{"compound": "W (110), bare", "system": "tetrakis(dimethylamido)hafnium adsorbed on a full inhibitor layer of tris(dimethylamino)(methyl)silane (bound by SiMe(NMe2)3 → SiC5H15N2* + C2H6N*; 1.3 per nm²), 1.48 nm² cell", "method": "r2SCAN+rVV10", "remark": "the inhibitors move aside, over an unknown barrier", "shortest distance from the molecule's H to an inhibitor's H [Å]": 2.22, "height of the precursor's Hf above the undisturbed layer's top heavy atom [Å]": 3.5, "net Bader charge of the adsorbed molecule [e]": 0.00}
{"compound": "amorphous MoO3 with 4.1 OH per nm² (a model of molybdenum's native oxide)", "system": "bis(ethylcyclopentadienyl)ruthenium adsorbed on a full inhibitor layer of butylphosphonic acid (bound by BuPO3H2 + OH* → PC4H10O3* + H2O; 3.4 per nm²), 1.46 nm² cell", "method": "r2SCAN+rVV10", "remark": "one patch of a glass that a learned potential made", "shortest distance from the molecule's H to an inhibitor's H [Å]": 2.24, "height of the precursor's Ru above the undisturbed layer's top heavy atom [Å]": 0.6, "net Bader charge of the adsorbed molecule [e]": 0.13}
{"compound": "Cu (111), bare", "system": "trihydrido(trimethylamine)aluminium adsorbed on a full inhibitor layer of butanethiol (bound by BuSH → C4H9S* + ½ H2; 6.1 per nm²), 1.48 nm² cell", "method": "r2SCAN+rVV10", "shortest distance from the molecule's H to an inhibitor's H [Å]": 2.35, "height of the precursor's Al above the undisturbed layer's top heavy atom [Å]": 3.7, "net Bader charge of the adsorbed molecule [e]": 0.01}
{"compound": "OH-terminated wz-CoO(0001), 5.7 bridge-bonded OH per nm², a model for cobalt's native oxide", "system": "tetrakis(dimethylamido)hafnium adsorbed on a full inhibitor layer of 3-hexyne (bound by hexyne + H* → C6H11*; 2.8 per nm²), 1.40 nm² cell", "method": "r2SCAN+rVV10", "shortest distance from the molecule's H to an inhibitor's H [Å]": 2.15, "height of the precursor's Hf above the undisturbed layer's top heavy atom [Å]": 2.8, "net Bader charge of the adsorbed molecule [e]": 0.01}
{"compound": "amorphous HfO₂ surface with an OH density of 6.7 nm⁻²", "system": "tetrakis(dimethylamido)hafnium adsorbed on a full inhibitor layer of benzoic acid (bound by PhCOOH + OH* → C7H5O2* + H2O; 5.0 per nm²), 1.19 nm² cell", "method": "r2SCAN+rVV10", "remark": "one patch of a glass that a learned potential made", "shortest distance from the molecule's H to an inhibitor's H [Å]": 2.09, "height of the precursor's Hf above the undisturbed layer's top heavy atom [Å]": 1.1, "net Bader charge of the adsorbed molecule [e]": 0.01}
{"compound": "amorphous InGaZnO₄ surface with an OH density of 6.9 nm⁻²", "system": "tricarbonyl(trimethylenemethane)ruthenium adsorbed on a full inhibitor layer of aniline (bound by aniline + OH* → C6H6N* + H2O; 4.3 per nm²), 1.16 nm² cell", "method": "r2SCAN+rVV10", "remark": "one patch of a glass that a learned potential made; the slab has a lower form", "shortest distance from the molecule's H to an inhibitor's H [Å]": 2.16, "height of the precursor's Ru above the undisturbed layer's top heavy atom [Å]": 1.3, "net Bader charge of the adsorbed molecule [e]": -0.03}
{"compound": "distorted bare cubic TaN(100) surface", "system": "tetrakis(dimethylamido)hafnium adsorbed on a full inhibitor layer of 3-hexyne (bound by hexyne → C6H9* + ½ H2; 3.2 per nm²), 1.54 nm² cell", "method": "r2SCAN+rVV10", "remark": "its electronic state is in doubt; the ideal slab's distortion is peculiar to this cell", "shortest distance from the molecule's H to an inhibitor's H [Å]": 2.20, "height of the precursor's Hf above the undisturbed layer's top heavy atom [Å]": 2.7, "net Bader charge of the adsorbed molecule [e]": 0.01}
{"compound": "clean TiN(100) surface", "system": "tricarbonyl(cycloheptatriene)molybdenum adsorbed on a full inhibitor layer of pyridine (bound by pyridine → C5H4N* + ½ H2; 4.5 per nm²), less one molecule per cell,, 1.78 nm² cell", "method": "r2SCAN+rVV10", "remark": "its electronic state is in doubt", "shortest distance from the molecule's H to an inhibitor's H [Å]": 2.11, "height of the precursor's Mo above the undisturbed layer's top heavy atom [Å]": 3.1, "net Bader charge of the adsorbed molecule [e]": -0.28}
{"compound": "Ru (0001), bare", "system": "bis(cyclopentadienyl)cobalt adsorbed on a full inhibitor layer of acetic acid (bound by AcOH → C2H3O2* + ½ H2; 7.6 per nm²), less one molecule per cell,, 1.57 nm² cell", "method": "r2SCAN+rVV10", "shortest distance from the molecule's H to an inhibitor's H [Å]": 2.08, "height of the precursor's Co above the undisturbed layer's top heavy atom [Å]": 2.9, "net Bader charge of the adsorbed molecule [e]": 0.09}
{"compound": "Si₀.₅Ge₀.₅(100) with Si-OH and Ge-H on every dimer, zigzagging between the two sides of the row", "system": "tetrakis(dimethylamido)hafnium adsorbed on a full inhibitor layer of (dimethylamino)trimethylsilane (bound by SiMe3(NMe2) + H* → SiC3H9* + C2H7N; 3.3 per nm²), 1.22 nm² cell", "method": "r2SCAN+rVV10", "remark": "one random arrangement of the alloy", "shortest distance from the molecule's H to an inhibitor's H [Å]": 2.17, "height of the precursor's Hf above the undisturbed layer's top heavy atom [Å]": 3.4}
{"compound": "amorphous Si3N4 with 4.3 NH2 and 4.3 NH per nm²", "system": "bis(ethylcyclopentadienyl)ruthenium adsorbed on a full inhibitor layer of octylphosphonic acid (bound by OctPO3H2 + NH2* → PC8H18O3* + NH3; 4.3 per nm²), less one molecule per cell,, 1.16 nm² cell", "method": "r2SCAN+rVV10", "remark": "one patch of a glass that a learned potential made; the reference layer relaxed to a lower form; the slab has a lower form", "shortest distance from the molecule's H to an inhibitor's H [Å]": 2.28, "height of the precursor's Ru above the undisturbed layer's top heavy atom [Å]": 2.0, "net Bader charge of the adsorbed molecule [e]": 0.01}